First-principles data

crystal  space group  theory  density [g/cm³]  energy relative to competing phases [meV atom⁻¹]  atomization energy per atom [eV per atom]
Ba2 Cs2 Po2 Pt1  R-3m  r2SCAN  5.91  205  3.28